DFT results

## MgCdSe2 in P3m1
r²SCAN+rVV10 results
mean Mg Bader volume: 6.9 Å³
mean Cd Bader volume: 21.7 Å³
mean Se Bader volume: 40.1 Å³